DFT-r2SCAN predicts that lutetium hafnium tantalum oxide (LuHf2TaO8) (C2) has a ρ of 10.14 g/cm³, a decomposition energy (negative if stable) of 55 meV atom⁻¹ and a cohesive energy per atom of 7.59 eV/atom.
DFT-PBE predicts that thulium chromium oxide (TmCrO3) (Pnma) has a ρ of 8.26 g/cm³ and a decomposition energy (negative if stable) of -15 meV atom⁻¹.
DFT-r2SCAN predicts that the Yb-Pt compound YbPt (Pm-3m) has a ρ of 15.01 g/cm³, a decomposition energy (negative if stable) of 32 meV atom⁻¹, a cohesive energy per atom of 5.02 eV/atom and a DOS at the Fermi level of 2.22 per eV per atom.
DFT-r2SCAN predicts that the Na-Pt-Hg compound Na2PtHg (F-43m) has a ρ of 9.38 g/cm³, a decomposition energy (negative if stable) of 69 meV atom⁻¹, a cohesive energy per atom of 2.31 eV/atom and a DOS at the Fermi level of 0.30 per eV per atom.
DFT-r2SCAN gives tantalum oxide (Ta2O5) (Pmmn) a ρ of 7.59 g/cm³, a decomposition energy (negative if stable) of 14 meV atom⁻¹ and a cohesive energy per atom of 7.38 eV/atom. As measured, Ta2O5 (phase not stated) has a density of 7.8 g/cm³ and a cohesive energy of 7.16 eV per atom (atomization enthalpy at 298 K, from measured heats, thermochemical cycle).
DFT-r2SCAN gives manganese platinum arsenide (MnPt5As) (P4/mmm) a ρ of 16.59 g/cm³, a decomposition energy (negative if stable) of -6 meV atom⁻¹, a cohesive energy per atom of 5.36 eV/atom and a DOS at the Fermi level of 0.40 per eV per atom.
DFT-r2SCAN predicts that cerium tungsten boride (CeW2B6) (Immm) has a ρ of 10.10 g/cm³, a decomposition energy (negative if stable) of 10 meV atom⁻¹, a cohesive energy per atom of 6.87 eV/atom and a DOS at the Fermi level of 0.23 per eV per atom.
DFT-r2SCAN predicts that the Lu-Cu-Sn compound LuCuSn (P6_3/mmc) has a ρ of 9.65 g/cm³, a decomposition energy (negative if stable) of 90 meV atom⁻¹, a cohesive energy per atom of 4.36 eV/atom and a DOS at the Fermi level of 0.32 per eV per atom.